First-principles data

According to r²SCAN+rVV10 with independent particles and HSE06's gap, at long wavelengths, Cs2SrP6 [P6/m] has a static birefringence Δn (IPA) of 0.587 and a static refractive index in the independent-particle approximation of 2.59.